Simulation summary

With DFT (r2SCAN), we obtain for triclinic Ba$_2$P$_2$TeO$_9$ in P$\bar{1}$, triclinic a rms displacement at 298 K (Te, a) of 0.080 Å, a rms displacement at 298 K (Te, b) of 0.084 Å, a rms displacement at 298 K (Te, c) of 0.084 Å, a rms displacement at 298 K (O, a) of 0.111 Å, a rms displacement at 298 K (O, b) of 0.111 Å and a rms displacement at 298 K (O, c) of 0.114 Å. Calculations on rhombohedral AgVO$_3$ (silver vanadium oxide) in R$\bar{3}$, rhombohedral with DFT (r2SCAN) yield a rms displacement at 298 K (Ag, c) of 0.101 Å, a rms displacement at 298 K (Ag, perpendicular to c) of 0.125 Å, a rms displacement at 298 K (V, c) of 0.086 Å, a rms displacement at 298 K (V, perpendicular to c) of 0.096 Å, a rms displacement at 298 K (O, c) of 0.107 Å and a rms displacement at 298 K (O, perpendicular to c) of 0.109 Å.